Compound; Case; Method; Remark; Result
initially bare (110)-oriented rutile GeO2 after a surface uptake of 8.4 × 10¹⁴ HF/cm²; reaction HF(g) → HF(surface, split or whole), 1.07 nm² cell; r2SCAN+rVV10; "not checked against measurements; sensitive to the slab's thickness"; "mean reaction energy (from zero up to this coverage) -1.36 eV; mean reaction energy (from 5.6 per nm² up to this coverage) -0.71 eV"
initially bare Ge(100), with buckled dimers (p(2×2)), after adsorbing 3.1 I per nm²; reaction I(g) → I(surface), 1.28 nm² cell; HSE06//r2SCAN+rVV10; r2SCAN+rVV10 missed its lab check on metals; mean reaction energy (from zero up to this coverage) -2.50 eV
bare m-ZrO2(001) + 0.9 HBr(ads)/nm² in a rearranged geometry; reaction HBr(g) → HBr(surface, split or whole), 1.07 nm² cell; HSE06//r2SCAN+rVV10; not checked against measurements; mean reaction energy (from zero up to this coverage) -2.42 eV
Cl-covered AlN(10-10) at a coverage of 13.0 Cl atoms/nm², starting from the clean surface; reaction 1/2 Cl2(g) → Cl(surface), 0.93 nm² cell; rev-vdW-DF2//r2SCAN+rVV10; "not checked against measurements; a rebuilt layer, which a real surface needn't reach"; "mean reaction energy (from zero up to this coverage) -1.28 eV; mean reaction energy (from 8.6 per nm² up to this coverage) -0.22 eV"